First-principles data

- Ca2AsH (P4/nmm): DFT-r2SCAN elastic stiffness constant C13 17.90 GPa, elastic stiffness constant C33 145.0 GPa, elastic stiffness constant C44 31.43 GPa, Poisson's ratio from the Hill-averaged bulk and shear moduli 0.204, polycrystalline longitudinal sound velocity 5.622 km/s, aggregate shear-wave velocity VS 3.426 km/s
- Sn2LaTaO6 (R-3): DFT-r2SCAN elastic stiffness constant C13 31.10 GPa, elastic stiffness constant C33 113.4 GPa, elastic stiffness constant C44 54.12 GPa, Poisson's ratio from the Hill-averaged bulk and shear moduli 0.318, polycrystalline longitudinal sound velocity 3.967 km/s, aggregate shear-wave velocity VS 2.051 km/s
- uranium diarsenide (P4/nmm): DFT-PBEsol elastic stiffness constant C13 59.56 GPa, elastic stiffness constant C33 183.8 GPa, elastic stiffness constant C44 58.59 GPa, largest atomic spin magnetic moment 1.220 μ_B, Poisson's ratio from the Hill-averaged bulk and shear moduli 0.260, polycrystalline longitudinal sound velocity 4.347 km/s; vs experiment: ordered moment 1.6 μB (for U, 4.2 K)
- CaCo5 (P6/mmm): DFT-PBEsol elastic stiffness constant C13 118.5 GPa, elastic stiffness constant C33 279.3 GPa, elastic stiffness constant C44 59.46 GPa, largest atomic spin magnetic moment 1.642 μ_B, Poisson's ratio from the Hill-averaged bulk and shear moduli 0.331, polycrystalline longitudinal sound velocity 5.616 km/s
- CaPtPd2 (P4/mmm): DFT-r2SCAN elastic stiffness constant C13 108.2 GPa, elastic stiffness constant C33 162.9 GPa, elastic stiffness constant C44 65.10 GPa, Poisson's ratio from the Hill-averaged bulk and shear moduli 0.338, polycrystalline longitudinal sound velocity 4.146 km/s, aggregate shear-wave velocity VS 2.053 km/s
- Al5MoRh4 (P4/mmm), fixed Ti5MoRh4 cell: DFT-r2SCAN elastic stiffness constant C13 93.86 GPa, elastic stiffness constant C33 259.5 GPa, elastic stiffness constant C44 84.42 GPa, largest atomic spin magnetic moment 1.125 μ_B, Poisson's ratio from the Hill-averaged bulk and shear moduli 0.317
- Gd2MnIr4As3 (P-4m2): DFT-r2SCAN elastic stiffness constant C13 135.4 GPa, elastic stiffness constant C33 241.3 GPa, elastic stiffness constant C44 61.81 GPa, largest atomic spin magnetic moment 7.061 μ_B, Poisson's ratio from the Hill-averaged bulk and shear moduli 0.335, polycrystalline longitudinal sound velocity 4.461 km/s
- Mg3Hg2S5 (I-4m2): DFT-PBEsol elastic stiffness constant C13 52.64 GPa, elastic stiffness constant C33 66.10 GPa, elastic stiffness constant C44 26.06 GPa, Poisson's ratio from the Hill-averaged bulk and shear moduli 0.368, polycrystalline longitudinal sound velocity 4.277 km/s, aggregate shear-wave velocity VS 1.954 km/s
- RbAlAsH (P63mc): DFT-PBEsol elastic stiffness constant C13 16.69 GPa, elastic stiffness constant C33 51.11 GPa, elastic stiffness constant C44 22.46 GPa, Poisson's ratio from the Hill-averaged bulk and shear moduli 0.234, polycrystalline longitudinal sound velocity 4.424 km/s, aggregate shear-wave velocity VS 2.607 km/s
- Sc2OsCu (P4/mmm): DFT-r2SCAN elastic stiffness constant C13 86.11 GPa, elastic stiffness constant C33 156.6 GPa, elastic stiffness constant C44 61.84 GPa, Poisson's ratio from the Hill-averaged bulk and shear moduli 0.296, polycrystalline longitudinal sound velocity 4.835 km/s, aggregate shear-wave velocity VS 2.602 km/s
- Mg2SnTe4 (I-42m): DFT-PBEsol elastic stiffness constant C13 20.59 GPa, elastic stiffness constant C33 33.27 GPa, elastic stiffness constant C44 16.52 GPa, Poisson's ratio from the Hill-averaged bulk and shear moduli 0.299, polycrystalline longitudinal sound velocity 2.637 km/s, aggregate shear-wave velocity VS 1.412 km/s
- MgSc2O (R-3m): HSE12 elastic stiffness constant C13 33.19 GPa, elastic stiffness constant C33 167.9 GPa, elastic stiffness constant C44 39.74 GPa, Poisson's ratio from the Hill-averaged bulk and shear moduli 0.243, polycrystalline longitudinal sound velocity 6.978 km/s, aggregate shear-wave velocity VS 4.066 km/s
- VCu6In (P4/mmm): DFT-PBEsol (remark: not the ground state) elastic stiffness constant C13 135.9 GPa, elastic stiffness constant C33 158.8 GPa, elastic stiffness constant C44 93.03 GPa, largest atomic spin magnetic moment 1.357 μ_B, Poisson's ratio from the Hill-averaged bulk and shear moduli 0.352, polycrystalline longitudinal sound velocity 4.849 km/s
- K2HgTiSe4 (I-42m): DFT-PBEsol elastic stiffness constant C13 13.04 GPa, elastic stiffness constant C33 66.25 GPa, elastic stiffness constant C44 12.17 GPa, Poisson's ratio from the Hill-averaged bulk and shear moduli 0.274, polycrystalline longitudinal sound velocity 2.950 km/s, aggregate shear-wave velocity VS 1.645 km/s
- Fe2CoPtNi2 (P4mm): DFT (LDA) elastic stiffness constant C13 197.9 GPa, elastic stiffness constant C33 318.9 GPa, elastic stiffness constant C44 135.0 GPa, largest atomic spin magnetic moment 2.577 μ_B, magnetocrystalline anisotropy energy (MAE, easy axis positive) 0.342 meV atom⁻¹, magnetocrystalline anisotropy energy density (positive for an easy axis) 4.883 MJ/m³
- Fe3CoSi4 (R3): DFT-PBEsol elastic stiffness constant C13 130.7 GPa, elastic stiffness constant C33 422.1 GPa, elastic stiffness constant C44 125.2 GPa, largest atomic spin magnetic moment 0.496 μ_B, Poisson's ratio from the Hill-averaged bulk and shear moduli 0.257, polycrystalline longitudinal sound velocity 7.817 km/s
- NaRhS2 (P-3m1): DFT-HSE06 elastic stiffness constant C13 39.62 GPa, elastic stiffness constant C33 104.0 GPa, elastic stiffness constant C44 29.63 GPa, Poisson's ratio from the Hill-averaged bulk and shear moduli 0.271, polycrystalline longitudinal sound velocity 5.412 km/s, aggregate shear-wave velocity VS 3.032 km/s
- 1T-hafnium ditelluride: r2SCAN+D3(BJ) elastic stiffness constant C13 8.42 GPa, elastic stiffness constant C33 32.87 GPa, elastic stiffness constant C44 13.24 GPa, Poisson's ratio from the Hill-averaged bulk and shear moduli 0.190
- TiCo3B2 (P6/mmm): DFT-PBEsol elastic stiffness constant C13 221.0 GPa, elastic stiffness constant C33 385.3 GPa, elastic stiffness constant C44 182.0 GPa, largest atomic spin magnetic moment 0.146 μ_B, Poisson's ratio from the Hill-averaged bulk and shear moduli 0.270, polycrystalline longitudinal sound velocity 8.038 km/s
- Ca5Bi2OSe (P4/mmm): SG4 elastic stiffness constant C13 24.32 GPa, elastic stiffness constant C33 95.68 GPa, elastic stiffness constant C44 24.64 GPa, Poisson's ratio from the Hill-averaged bulk and shear moduli 0.234, polycrystalline longitudinal sound velocity 4.243 km/s, aggregate shear-wave velocity VS 2.502 km/s
- TiCoIrAl (P4222), on the lattice of TiCoNiAl: DFT-r2SCAN elastic stiffness constant C13 235.0 GPa, elastic stiffness constant C33 393.7 GPa, elastic stiffness constant C44 162.9 GPa, largest atomic spin magnetic moment 1.189 μ_B, Poisson's ratio from the Hill-averaged bulk and shear moduli 0.311, polycrystalline longitudinal sound velocity 6.466 km/s
- dizirconium carbide (P-3m1): DFT-r2SCAN elastic stiffness constant C13 45.66 GPa, elastic stiffness constant C33 227.1 GPa, elastic stiffness constant C44 18.29 GPa, Poisson's ratio from the Hill-averaged bulk and shear moduli 0.317
- W2Co3Cu (R-3m): DFT-PBEsol elastic stiffness constant C13 188.0 GPa, elastic stiffness constant C33 474.9 GPa, elastic stiffness constant C44 130.4 GPa, largest atomic spin magnetic moment 0.390 μ_B, Poisson's ratio from the Hill-averaged bulk and shear moduli 0.291, polycrystalline longitudinal sound velocity 5.833 km/s
- BeZn6Se7 (R3m): DFT-HSE06 elastic stiffness constant C13 36.75 GPa, elastic stiffness constant C33 124.2 GPa, elastic stiffness constant C44 27.25 GPa, Poisson's ratio from the Hill-averaged bulk and shear moduli 0.293, polycrystalline longitudinal sound velocity 4.555 km/s, aggregate shear-wave velocity VS 2.465 km/s